DFT results

| Formula | Case | Theory | Remark | Result |
|---|---|---|---|---|
| SiF(NH$_{2}$)$_{2}$(NHSiH$_{3}$) + H$_{2}$O → SiH$_{3}$(NH$_{2}$) + SiF(OH)(NH$_{2}$)$_{2}$ (in water) | undissociated species, c = 1 mol/L, pure H2O as implicit solvent only | PBE0-D3(BJ)/SMD//B3LYP-D4 | checked against only a few measurements | ΔG$_{rxn}$ at 25 °C -36.4 kJ mol⁻¹ |
| the aqueous reaction H3PO4 + Sn(OH)3(OSn(OH)3) → Sn(OH)3(OP(O)(OH)2) + Sn(OH)4 | undissociated molecules at 1 mol/L in pure water, no explicit solvent | PBE0-D3(BJ)/SMD//B3LYP-D4 | checked against only a few measurements | ΔG$_{rxn}$ at 25 °C -16.9 kJ mol⁻¹ |
| the aqueous reaction Si(CH3)2(OSiH3)2 + HF → SiF(CH3)2(OSiH3) + SiH3(OH) | undissociated molecules at 1 mol/L in pure water, no explicit solvent | PBE0-D3(BJ)/SMD//B3LYP-D4 | checked against only a few measurements; the continuum hydrates HF too weakly | ΔG$_{rxn}$ at 25 °C -30.7 kJ mol⁻¹ |
| reaction SiF(NHSiH$_{3}$)$_{3}$ + H$_{2}$SO$_{4}$ → SiH$_{3}$(NH$_{2}$) + SiF(NHSiH$_{3}$)$_{2}$(OS(O)$_{2}$(OH)) in water | undissociated species, c = 1 mol/L, pure H2O as implicit solvent only | r2SCAN-D4/SMD//B3LYP-D4 | checked against only a few measurements | ΔG$_{rxn}$ at 25 °C -35.9 kJ mol⁻¹ |
| H$_{2}$O + SnH$_{3}$(GeH$_{3}$) → GeH$_{3}$(OH) + SnH$_{4}$ (in water) | undissociated species, c = 1 mol/L, pure H2O as implicit solvent only | ωB97M-V/SMD//B3LYP-D4 | checked against only a few measurements | ΔG$_{rxn}$ at 25 °C 16.8 kJ mol⁻¹; reaction electronic energy 35.1 kJ mol⁻¹ |
| the aqueous reaction Si(NH2)3(N(CH3)2) + H3PO4 → CH3(NHCH3) + Si(NH2)3(OP(O)(OH)2) | undissociated molecules at 1 mol/L in pure water, no explicit solvent | r2SCAN-D4/SMD//B3LYP-D4 | checked against only a few measurements | ΔG$_{rxn}$ at 25 °C -109.5 kJ mol⁻¹ |
| the aqueous reaction NH2OH + Si(OH)(SiH3)3 → Si(OH)(ONH2)(SiH3)2 + SiH4 | undissociated molecules at 1 mol/L in pure water, no explicit solvent | PBE0-D3(BJ)/SMD//B3LYP-D4 | checked against only a few measurements | ΔG$_{rxn}$ at 25 °C -67.5 kJ mol⁻¹ |
| H$_{2}$O + GeHF$_{2}$(SiH$_{3}$) → H$_{2}$ + GeF$_{2}$(OH)(SiH$_{3}$) (in water) | undissociated species, c = 1 mol/L, pure H2O as implicit solvent only | PBE0-D3(BJ)/SMD//B3LYP-D4 | checked against only a few measurements | ΔG$_{rxn}$ at 25 °C -18.8 kJ mol⁻¹ |
| aqueous reaction H3PO4 + [Si(OH)3(OIn(OH)3)]⁻ → [P(O)(OH)2(OIn(OH)3)]⁻ + Si(OH)4 | undissociated species, c = 1 mol/L, pure H2O as implicit solvent only | r2SCAN-D4/SMD//B3LYP-D4 | checked against only a few measurements | ΔG$_{rxn}$ at 25 °C -46.8 kJ mol⁻¹ |
| the aqueous reaction SiF3(CH3) + H3PO4 → CH4 + SiF3(OP(O)(OH)2) | undissociated molecules at 1 mol/L in pure water, no explicit solvent | ωB97M-V/SMD//B3LYP-D4 | checked against only a few measurements | ΔG$_{rxn}$ at 25 °C -56.9 kJ mol⁻¹; reaction electronic energy -62.4 kJ mol⁻¹ |
| H$_{2}$O + SiH(OH)(GeH$_{3}$)$_{2}$ → Si(OH)$_{2}$(GeH$_{3}$)$_{2}$ + H$_{2}$ (in water) | undissociated species, c = 1 mol/L, pure H2O as implicit solvent only | ωB97M-V/SMD//B3LYP-D4 | checked against only a few measurements | ΔG$_{rxn}$ at 25 °C -76.1 kJ mol⁻¹; reaction electronic energy -62.7 kJ mol⁻¹ |
| the aqueous reaction H2O + SiBr(SiH3)3 → HBr + Si(OH)(SiH3)3 | undissociated molecules at 1 mol/L in pure water, no explicit solvent | DLPNO-CCSD(T)/CBS//B3LYP-D4 plus ωB97M-V/SMD solvation | checked against only a few measurements | ΔG$_{rxn}$ at 25 °C 30.1 kJ mol⁻¹ |
| aqueous reaction CH3C(O)OOH + H15FSi10 (SMILES F[Si]12[SiH2][SiH]3[SiH2][SiH]([SiH2][SiH]([SiH2]3)[SiH2]1)[SiH2]2) → CH3COOH + H15FOSi10 (SMILES F[Si]12O[SiH2][SiH]3[SiH2][SiH]([SiH2][SiH]([SiH2]3)[SiH2]1)[SiH2]2) | undissociated species, c = 1 mol/L, pure H2O as implicit solvent only | ωB97M-V/C-PCM//B3LYP-D4 | checked against only a few measurements | ΔG$_{rxn}$ at 25 °C -503.2 kJ mol⁻¹ |
| aqueous reaction Si(OH)2(OSiH3)(CH(CH3)2) + HF → SiF(OH)2(CH(CH3)2) + SiH3(OH) | undissociated species, c = 1 mol/L, pure H2O as implicit solvent only | ωB97M-V/C-PCM//B3LYP-D4 | checked against only a few measurements | ΔG$_{rxn}$ at 25 °C -28.6 kJ mol⁻¹ |
| the aqueous reaction H2O + Si(OH)(SiH3)2(OSiH3) → Si(OH)2(SiH3)(OSiH3) + SiH4 | undissociated molecules at 1 mol/L in pure water, no explicit solvent | DLPNO-CCSD(T)/CBS//B3LYP-D4 plus ωB97M-V/SMD solvation | checked against only a few measurements | ΔG$_{rxn}$ at 25 °C -123.3 kJ mol⁻¹ |
| HCl + Si(OH)(OSiH$_{3}$)$_{3}$ → H$_{2}$O + SiCl(OSiH$_{3}$)$_{3}$ (in water) | undissociated species, c = 1 mol/L, pure H2O as implicit solvent only | ωB97M-V/C-PCM//B3LYP-D4 | checked against only a few measurements | ΔG$_{rxn}$ at 25 °C 14.8 kJ mol⁻¹ |
| aqueous reaction H3PO4 + H4O6Si2 (SMILES O[Si]1(O)O[Si](O)(O)O1) → Si(OH)2(OSi(OH)3)(OP(O)(OH)2) | undissociated species, c = 1 mol/L, pure H2O as implicit solvent only | r2SCAN-D4/SMD//B3LYP-D4 | checked against only a few measurements | ΔG$_{rxn}$ at 25 °C -86.0 kJ mol⁻¹ |
| CH$_{3}$C(O)OOH + Ge(SiH$_{3}$)(OSiH$_{3}$)$_{3}$ → CH$_{3}$COOH + Ge(OSiH$_{3}$)$_{4}$ (in water) | undissociated species, c = 1 mol/L, pure H2O as implicit solvent only | ωB97M-V/SMD//B3LYP-D4 | checked against only a few measurements | ΔG$_{rxn}$ at 25 °C -435.2 kJ mol⁻¹; reaction electronic energy -439.3 kJ mol⁻¹ |
| the aqueous reaction HF + Ga(OH)2(OGaF2(H2O))(H2O) → GaF3(H2O) + Ga(OH)3(H2O) | undissociated molecules at 1 mol/L in pure water, no explicit solvent | DLPNO-CCSD(T)/CBS//B3LYP-D4 plus ωB97M-V/SMD solvation | checked against only a few measurements; the continuum hydrates HF too weakly | ΔG$_{rxn}$ at 25 °C 3.8 kJ mol⁻¹ |
| the aqueous reaction H2O + Si(SiH3)(OSiH3)3 → Si(OH)(OSiH3)3 + SiH4 | undissociated molecules at 1 mol/L in pure water, no explicit solvent | PBE0-D3(BJ)/SMD//B3LYP-D4 | checked against only a few measurements | ΔG$_{rxn}$ at 25 °C -105.1 kJ mol⁻¹ |
| aqueous reaction H3PO4 + Al(OH)2(OAlF(OH)(H2O))(H2O) → P(O)(OH)2(OAlF(OH)(H2O)) + Al(OH)3(H2O) | undissociated species, c = 1 mol/L, pure H2O as implicit solvent only | LC-ωPBE-D3(BJ)/SMD//B3LYP-D4 | checked against only a few measurements | ΔG$_{rxn}$ at 25 °C 1.7 kJ mol⁻¹ |
| reaction H$_{3}$PO$_{4}$ + Si(OH)(OSiH$_{3}$)$_{3}$ → H$_{2}$O + Si(OSiH$_{3}$)$_{3}$(OP(O)(OH)$_{2}$) in water | undissociated species, c = 1 mol/L, pure H2O as implicit solvent only | PBE0-D3(BJ)/SMD//B3LYP-D4 | checked against only a few measurements | ΔG$_{rxn}$ at 25 °C 6.6 kJ mol⁻¹ |
| HF + Ge(GeH$_{3}$)$_{3}$(SiH$_{2}$OH) → SiH$_{2}$F(OH) + GeH(GeH$_{3}$)$_{3}$ (in water) | undissociated species, c = 1 mol/L, pure H2O as implicit solvent only | LC-ωPBE-D3(BJ)/SMD//B3LYP-D4 | checked against only a few measurements; the continuum hydrates HF too weakly | ΔG$_{rxn}$ at 25 °C -109.8 kJ mol⁻¹ |
| CH$_{3}$COOH(aq) + Si(OH)$_{3}$(OSiH$_{3}$)(aq) → Si(OH)$_{3}$(OC(O)(CH$_{3}$))(aq) + SiH$_{3}$(OH)(aq) | undissociated species, c = 1 mol/L, pure H2O as implicit solvent only | r2SCAN-D4/SMD//B3LYP-D4 | checked against only a few measurements | ΔG$_{rxn}$ at 25 °C 28.5 kJ mol⁻¹ |